monoclinic hafnium dioxide, Mo dopant on a Hf site (MoHf), total magnetic moment 2 μB for q = -2 and 1 μB for q = -3 by r2SCAN meta-GGA (remark: one charge is never the lowest (negative U); one charge would lose its carrier to a band) -> mass-weighted displacement ΔQ between the charge states (-2/-3) 4.70 amu^½ Å, largest displacement of an atom between the charge states (-2/-3) 0.39 Å